First-principles data

A free-standing 2D crystal of ScOBr (Pmmn) (2 ML) was studied in r2SCAN+D3(BJ), where its calculated Eg (direct) equals 3.875 eV.

Within HSE06, a vanadium-on-scandium substitution (14-fold site) in Sc₄O (C2/c) (substitution level 1/24) is found to have a near-Fermi-level density of states (DOS, window half-width ≈ 0.4 eV) of 0.549 states/eV per atom, an electron spin polarization in an energy window around EF of -5.69 %, a cell spin magnetic moment of 3.248 μ_B and a maximum atom-resolved spin moment of 2.132 μ_B.

a TaWMo₂(010) slab (Imm2) (slab thickness = 4.5 Å) was studied in HSE06, where its work function equals 4.6 eV.

a La₃PAs₂(001) slab (Immm) (slab thickness = 19.3 Å) was studied in PBEsol, where its work function equals 3.5 eV.